HSE06@PBE run on MgCd2S3 (P3m1) finished: theoretical E_g^dir = 2.547 eV
DFT-HSE06 run on VHfWO6 (P2, monoclinic) finished: maximum site-projected spin moment = 1.491 Bohr magnetons
DFT-PBEsol run on HgBeS2 (Pmn21, orthorhombic) finished: longitudinal acoustic velocity (polycrystalline average) = 4.363 km/s, aggregate shear-wave velocity V_S = 2.307 km/s, Debye temperature from elastic constants = 288.9 K
TASK run on BCl (P42/nmc, tetragonal), external pressure of 0.5 GPa finished: theoretical E_g^dir = 4.033 eV
PET-MAD-S 1.6+D3(BJ) (machine-learned potential) run on AuCsS2 (P4/mbm, tetragonal) finished: single-crystal elastic constant C44 = 14.64 GPa, Poisson's ratio (Hill) = 0.288, longitudinal acoustic velocity (polycrystalline average) = 2.966 km/s, aggregate shear-wave velocity V_S = 1.618 km/s, Debye temperature from elastic constants = 175.5 K
DFT-PBEsol run on CoNbTa (Fmmm, orthorhombic) finished: longitudinal acoustic velocity (polycrystalline average) = 5.209 km/s, aggregate shear-wave velocity V_S = 2.518 km/s, Debye temperature from elastic constants = 341.2 K
DFT-HSE06 run on Zn6S2Te3Se (Cm, monoclinic) finished: formation energy from the elements = -0.72 eV per atom
DFT-r2SCAN run on Zn2AcPN4 (I-42m, tetragonal) finished: wavenumber of the lowest-lying optical phonon at the Brillouin zone centre (negative if imaginary) = 146.7 cm⁻¹, average electronic part of the relative permittivity = 6.116, direction-averaged n(0) = 2.473, refractive index difference n_e − n_o = -0.102
DFT-r2SCAN run on AlWO4 (Cmmm, orthorhombic) finished: wavenumber of the lowest-lying optical phonon at the Brillouin zone centre (negative if imaginary) = 158.5 cm⁻¹
r2SCAN+D3(BJ)-ATM run on CH5NO2 (Pc), at 2 GPa finished: V/N = 7.7 A^3/atom
DFT (LDA) run on Zr2CoAl8 (P4/mmm) finished: near-Fermi-level density of states (DOS, window half-width ≈ 0.4 eV) = 0.365 states/eV per atom
r2SCAN+SOC run on CuHf4N2S (P-6m2, hexagonal) finished: V/N = 14.5 A^3/atom
PBEsol+DMFT run on chi-Co3W, +3% (10-10) biaxial strain finished: max. long-lived d moment (PM state) = 0.294 Bohr magnetons, largest instantaneous d-electron local moment = 1.488 Bohr magnetons, quasiparticle mass enhancement factor m*/m_b = 1.585
DFT-HSE06 run on cubic dicalcium germanide, +1.5% (001) biaxial strain finished: theoretical band gap = 1.00 eV
DFT-r2SCAN run on Nb5TaS6 (P-31m, trigonal), +2% (0001) biaxial strain finished: wavenumber of the lowest-lying optical phonon at the Brillouin zone centre (negative if imaginary) = 70.08 cm⁻¹
r2SCAN+D3(BJ) run on ZnAsS3 (C2/m, monoclinic), +1% (001) biaxial strain finished: energy relative to the unstrained structure = 1.943 meV per atom, average of the two in-plane principal stresses (tension taken as positive) = 1.484 GPa
HISS run on Ga4NP2Sb (P3m1, trigonal), uniaxial strain ∥ [1-100]: +1% finished: near-Fermi-level density of states (DOS, window half-width ≈ 0.2 eV) = 0.069 states/eV per atom, energy relative to the unstrained structure = 0.324 meV per atom, uniaxial stress (tension positive) = 0.501 GPa
DFT-PBEsol run on SnCuAg (I4mm, tetragonal) (remark: doubtful) finished: ⟨v_F⟩ = 10.50 10⁵ m/s
rMS-RPBEl run on InGa5Sb6 (R3), +2% biaxial strain in the (0001) plane finished: energy relative to the unstrained structure = 8.639 meV per atom, average of the two in-plane principal stresses (tension taken as positive) = 2.001 GPa
DFT-HSE06 run on Sc3Ti3W2Zn4 (I4/mmm) finished: V/N = 17.5 A^3/atom
MACE-MPA-0 (machine-learned potential) run on GaBa2O3Cl (P4/nmm, tetragonal) finished: formation energy from the elements = -2.50 eV per atom
DFT-HSE06 run on LaTaO4 (Cmc21), +2% uniaxial strain along [010] finished: theoretical E_g^dir = 5.137 eV
DFT-HSE06 run on OsKCsO4 (I-4, tetragonal) finished: bulk modulus B_0 = 15 GPa
DFT-PBEsol run on AlSr2BaO (P4/mmm, tetragonal) finished: near-Fermi-level density of states (DOS, window half-width ≈ 0.2 eV) = 0.812 states/eV per atom, Hill shear modulus = 23.98 GPa, Young's modulus (Voigt–Reuss–Hill average) = 60.09 GPa, single-crystal elastic constant C11 = 64.95 GPa, single-crystal elastic constant C12 = 39.19 GPa, single-crystal elastic constant C13 = 20.21 GPa